1. reaction In(O₂CH)₂(g) + e⁻ → In(O₂CH)⁺(g) + O₂CH(g) + 2e⁻: r²SCAN-D4//ωB97X-D3(BJ) (remark: not checked against measurements) 0 K thermochemical limit for the reaction 11.06 eV
2. gas-phase ion-pair formation e⁻ + Hf(vinyl)(OMe)3 → Hf(OMe)3⁺ + C2H3⁻ + e⁻: ωB97M-V//ωB97X-D3(BJ) (remark: not checked against measurements) 0 K thermochemical limit for the reaction 9.02 eV
3. electron-impact ion-pair formation from gas-phase Hf(SH)₃ yielding Hf(SH)₂⁺ and SH⁻: PBE0-D3(BJ)//ωB97X-D3(BJ) (remark: not checked against measurements) 0 K thermochemical limit for the reaction 8.75 eV
4. electron-impact dissociative attachment of MoOI₂ gas forming MoI₂ and O⁻: r²SCAN-D4//ωB97X-D3(BJ) (remark: not checked against measurements) 0 K thermochemical limit for the reaction 5.21 eV
5. the gas-phase dissociative ionization e⁻ + HfCl3(NEtMe) → HfCl2(NEtMe) + Cl⁺ + 2 e⁻: r²SCAN-D4//ωB97X-D3(BJ) (remark: not checked against measurements) 0 K thermochemical limit for the reaction 18.35 eV
6. the gas-phase ion-pair formation e⁻ + PH2(NHMe) → PH2⁻ + NHMe⁺ (rearranged) + e⁻: PBE0-D3(BJ)//ωB97X-D3(BJ) (remark: not checked against measurements) 0 K thermochemical limit for the reaction 7.89 eV
7. F-atom loss on electron ionization of gaseous C₂F₂ (products: C₂F⁺ + F + 2 e⁻), parent molecule: difluoroacetylene: r²SCAN-D4//ωB97X-D3(BJ) 0 K thermochemical limit for the reaction 16.21 eV
8. NO⁻ + Co(CO)₂(NH₃) fragmentation channel in DEA to gaseous Co(CO)₂(NO)(NH₃): ωB97M-V//ωB97X-D3(BJ) (remark: not checked against measurements; spin-contaminated) 0 K thermochemical limit for the reaction 1.67 eV
9. the gas-phase dissociative ionization e⁻ + Ta(vinyl)F4 → TaF4 + C2H3⁺ + 2 e⁻: ωB97M-V//ωB97X-D3(BJ) (remark: not checked against measurements) 0 K thermochemical limit for the reaction 11.83 eV
10. the gas-phase ion-pair formation e⁻ + SnMe2I2 → SnMe2I⁺ + I⁻ + e⁻: r²SCAN-D4//ωB97X-D3(BJ) (remark: not checked against measurements) 0 K thermochemical limit for the reaction 6.61 eV
11. the gas-phase dissociative electron attachment e⁻ + SiMe2(NC4H8) → SiMe2⁻ + NC4H8, ligand: pyrrolidino: B2GP-PLYP-D3(BJ)//ωB97X-D3(BJ) (remark: not checked against measurements) 0 K thermochemical limit for the reaction 2.54 eV
12. gas-phase dissociative electron attachment e⁻ + SiF2(NMe2) → SiF(NMe2) + F⁻: r²SCAN-D4//ωB97X-D3(BJ) (remark: not checked against measurements) 0 K thermochemical limit for the reaction 1.43 eV
13. gas-phase dissociative ionization e⁻ + GeMe2F → GeMeF + CH3⁺ + 2 e⁻: ωB97M-V//ωB97X-D3(BJ) (remark: not checked against measurements) 0 K thermochemical limit for the reaction 11.32 eV
14. reaction In(CF₃)₃(g) + e⁻ → In(CF₃)₂⁺(g) + CF₃(g) + 2e⁻: B2GP-PLYP-D3(BJ)//ωB97X-D3(BJ) (remark: not checked against measurements) 0 K thermochemical limit for the reaction 10.00 eV
15. gas-phase reaction e + WBr → Br⁺ + W + 2e: PBE0-D3(BJ)//ωB97X-D3(BJ) (remark: not checked against measurements; includes a large, rough spin-orbit shift; a ground state's spin is unsure) 0 K thermochemical limit for the reaction 15.33 eV
16. the gas-phase dissociative ionization e⁻ + IrI2 → IrI + I⁺ + 2 e⁻: PBE0-D3(BJ)//ωB97X-D3(BJ) (remark: not checked against measurements; includes a large, rough spin-orbit shift) 0 K thermochemical limit for the reaction 13.25 eV
17. gas-phase dissociative ionization e⁻ + AlH3(NEtMe2) → AlH2(NEtMe2) + H⁺ + 2 e⁻: r²SCAN-D4//ωB97X-D3(BJ) (remark: not checked against measurements) 0 K thermochemical limit for the reaction 17.16 eV
18. dissociative electron attachment to gas-phase InH₂Cl yielding InHCl⁻ + H: ωB97M-V//ωB97X-D3(BJ) (remark: not checked against measurements) 0 K thermochemical limit for the reaction 0.77 eV
19. CF₃⁻ + Si(CF₃)₂ fragmentation channel in DEA to gaseous Si(CF₃)₃: B2GP-PLYP-D3(BJ)//ωB97X-D3(BJ) (remark: not checked against measurements) 0 K thermochemical limit for the reaction 0.62 eV
20. the gas-phase dissociative electron attachment e⁻ + ScI2(OH) → ScI(OH)⁻ + I: PBE0-D3(BJ)//ωB97X-D3(BJ) (remark: not checked against measurements) 0 K thermochemical limit for the reaction 2.80 eV
21. gas-phase dissociative electron attachment e⁻ + BMe3(PH3) → BMe2(PH3) + CH3⁻: PBE0-D3(BJ)//ωB97X-D3(BJ) (remark: not checked against measurements) 0 K thermochemical limit for the reaction 3.46 eV
22. formation of the GaBr₂⁺/Br⁻ ion pair in electron collisions with free GaBr₃ molecules: ωB97M-V//ωB97X-D3(BJ) (remark: not checked against measurements) 0 K thermochemical limit for the reaction 7.99 eV
23. the gas-phase dissociative electron attachment e⁻ + PHF2 → PF2 + H⁻: CCSD(T)//ωB97X-D3(BJ) (remark: not checked against measurements) 0 K thermochemical limit for the reaction 2.46 eV
24. I-atom loss on electron ionization of gaseous SiFBr₂I (products: SiFBr₂⁺ + I + 2 e⁻): r²SCAN-D4//ωB97X-D3(BJ) (remark: not checked against measurements) 0 K thermochemical limit for the reaction 11.02 eV
25. gas-phase dissociative ionization e⁻ + Ag(dmae) → Ag⁺ + dmae + 2 e⁻, dmae: 2-dimethylaminoethoxo: ωB97M-V//ωB97X-D3(BJ) (remark: not checked against measurements) 0 K thermochemical limit for the reaction 9.54 eV
26. CH₃⁻ + CH₂Br fragmentation channel in DEA to gaseous C₂H₅Br, parent molecule: bromoethane: B2GP-PLYP-D3(BJ)//ωB97X-D3(BJ) (remark: not checked against measurements) 0 K thermochemical limit for the reaction 3.78 eV
27. gas-phase reaction e + GaHBr₂ → GaHBr + Br⁺ + 2e: B2GP-PLYP-D3(BJ)//ωB97X-D3(BJ) (remark: not checked against measurements) 0 K thermochemical limit for the reaction 15.40 eV
28. the gas-phase dissociative ionization e⁻ + TaCl5(thf) → TaCl5⁺ + THF + 2 e⁻, thf: tetrahydrofuran: ωB97M-V//ωB97X-D3(BJ) (remark: not checked against measurements) 0 K thermochemical limit for the reaction 11.45 eV
29. reaction BH₂(NCO)(g) + e⁻ → BH₂⁺(g) + NCO(g) + 2e⁻: CCSD(T)//ωB97X-D3(BJ) (remark: not checked against measurements) 0 K thermochemical limit for the reaction 14.09 eV
30. gas-phase dissociative ionization e⁻ + GeMe3(SiCl3) → GeMe2(SiCl3) + CH3⁺ + 2 e⁻: ωB97M-V//ωB97X-D3(BJ) (remark: not checked against measurements) 0 K thermochemical limit for the reaction 13.07 eV
31. the gas-phase dissociative ionization e⁻ + SnF4(thf) → SnF4⁺ + THF + 2 e⁻, thf: tetrahydrofuran: PBE0-D3(BJ)//ωB97X-D3(BJ) (remark: not checked against measurements) 0 K thermochemical limit for the reaction 14.82 eV
32. dissociative electron attachment to gas-phase Al(O)H yielding AlH⁻ + O: CCSD(T)//ωB97X-D3(BJ) (remark: not checked against measurements) 0 K thermochemical limit for the reaction 5.01 eV